Calculated properties

Ag$_2$CdSiS$_3$Te [Cm] | PET-MAD-S 1.6 (machine-learned potential) | shear modulus (Hill average): 16.18 GPa | Young's modulus (Hill average): 43.86 GPa | Poisson's ratio (Hill average): 0.356 | longitudinal speed of sound in a polycrystal: 3.801 km/s | transverse speed of sound in a polycrystal: 1.799 km/s | elastic Debye temperature: 208.7 K
Cd3Zn2Se2Te3 [R3m] | WC (remark: doubtful: it includes the strain energy of another functional's geometry) | energy of formation: -0.35 eV per atom
Ni$_3$Cu$_6$Sn$_2$Bi [P3m1] | HSE03 | density of states within about 0.4 eV of the Fermi level: 0.288 states/eV per atom
VPt$_4$Si$_5$ [P3m1], biaxially strained by +2.4% in the (0001) plane | r2SCAN+SOC | volume: 16.6 Å³ per atom
K$_2$CuCl$_3$ [I4/mmm] | HSE06 | mean electron mass: 0.44 electron masses
Pt$_7$Ni [Fm$\bar{3}$m], NM calculation | AM05 | calculated band gap: 0.00 eV
Rb2MnCl4 [I4/mmm] | rSCAN | net moment: 0.71 μB per atom
LaAgSbF [P4/nmm], uniaxial strain ε = -1% along [001] | PET-MAD-S 1.6 (machine-learned potential) | volume: 21.4 Å³ per atom
IrAsTe [Pca2$_1$], -2.25% strain along [010], no Poisson relaxation | PBEsol | hole mass (harmonic mean over directions): 0.326 m_e | median energy of the optical transitions: 3.465 eV | energy relative to the unstrained cell: 10.39 meV/atom | uniaxial stress, positive in tension: -7.680 GPa
NiRu7 [P-6m2], -1.5% biaxial strain in the (10-10) plane, other dimensions held | PBEsol | density of states within about 0.2 eV of the Fermi level: 1.060 states/eV per atom | energy relative to the unstrained cell: 15.84 meV/atom | mean in-plane stress, positive in tension: -13.10 GPa
rutile WO$_2$ | optB88-vdW | calculated band gap: 0.00 eV
Ga$_4$Al$_4$TeSe$_7$ [P3m1], biaxially strained by +0.75% in the (0001) plane | r2SCAN+D3(BJ) | hole mass (harmonic mean over directions): 0.290 m_e | energy relative to the unstrained cell: 1.017 meV/atom | mean in-plane stress, positive in tension: 0.899 GPa
Ti$_2$Co$_3$Ni$_2$Al$_3$ [P4mm], fixed Ti$_2$Ru$_3$Ni$_2$Al$_3$ cell | PBEsol | net moment: 0.23 μB per atom
Hf$_8$Ni [I4/mmm] | MACE-MPA-0 (machine-learned potential) | energy of formation: 0.04 eV per atom
Ag2InF5 [Cmcm], -0.5% biaxial strain in the (010) plane | GW (G0W0 from HSE06) | calculated band gap: 4.49 eV
Hf$_2$Al [Cmcm] | r2SCAN | density of states within about 0.2 eV of the Fermi level: 0.729 states/eV per atom
Cr$_3$RuAl$_4$ [P4/mmm] | PET-OMat-S (machine-learned potential) | shear modulus (Hill average): 84.72 GPa | Young's modulus (Hill average): 207.4 GPa | elastic constant C11: 200.9 GPa | elastic constant C12: 92.39 GPa | elastic constant C13: 87.23 GPa | elastic constant C33: 193.9 GPa
As$_2$Te$_5$ [C2/m] | rev-vdW-DF2 | density of states within about 0.2 eV of the Fermi level: 0.136 states/eV per atom
Hf$_4$FeCuP$_2$ [Pm], uniaxial strain ε = +3% along [001] | HSE06 | calculated band gap: 0.00 eV
Eu$_2$GeN$_2$O$_2$ [P$\bar{3}$m1] | PBEsol+SOC | net moment: 1.70 μB per atom
Ir$_2$CoZn [C2/m], 120° spin spiral | PBEsol | mean distance to the nearest neighbour: 2.569 Å
Na2MnTeO6 [R3], spins alternating (0001) planes | r2SCAN | density: 4.532 g/cm³ | mean distance to the nearest neighbour: 1.985 Å
AuAg$_4$CuSn$_4$ [Pm], P = 2 GPa | PBEsol | lattice constant a: 5.861 Å | lattice constant b: 4.592 Å | lattice constant c: 7.549 Å | density: 9.597 g/cm³ | mean distance to the nearest neighbour: 2.744 Å | shortest distance from Sn to its first shell of neighbours: 2.659 Å
SrHfP2O8 [P-3] | PBEsol (remark: without LO-TO splitting) | top optical phonon: 1181 cm⁻¹
ZrNbSi2As2 [P4mm] | PET-OMAD-S (machine-learned potential) | shear modulus (Hill average): 85.73 GPa | Young's modulus (Hill average): 212.7 GPa | elastic constant C11: 235.0 GPa | elastic constant C12: 88.74 GPa | elastic constant C13: 79.89 GPa | elastic constant C33: 263.0 GPa
VCoGe2 [P4/nmm], -0.5% biaxial strain in the (001) plane | r2SCAN+SOC | density of states within about 0.2 eV of the Fermi level: 0.694 states/eV per atom
Ru3Mo3Ni2 [P4mm] | HSE06 | elastic constant C33: 418.4 GPa | elastic constant C44: 160.9 GPa | Poisson's ratio (Hill average): 0.287 | longitudinal speed of sound in a polycrystal: 6.469 km/s | transverse speed of sound in a polycrystal: 3.537 km/s | elastic Debye temperature: 494.4 K
VHf$_2$Se$_6$ [P$\bar{3}$1m] | rVV10 | density of states within about 0.2 eV of the Fermi level: 0.537 states/eV per atom | spin polarisation near the Fermi level: 78.73 % | shear modulus (Hill average): 21.16 GPa | Young's modulus (Hill average): 53.50 GPa | elastic constant C11: 100.8 GPa | elastic constant C12: 24.62 GPa
Pb3MgSe4 [I4/mmm] | r2SCAN | mean electron mass: 0.18 electron masses
CsScS$_2$ [P6$_3$/mmc] | SevenNet-l3i5 (machine-learned potential) (remark: without LO-TO splitting) | top optical phonon: 323 cm⁻¹
Sb$_2$SO$_6$ [Ccce] | r2SCAN | hole mass (harmonic mean over directions): 1.065 m_e | median energy of the optical transitions: 6.547 eV
Mg$_4$SSe$_3$ [Pmm2] | PBEsol (remark: doubtful) | hole mass (harmonic mean over directions): 0.901 m_e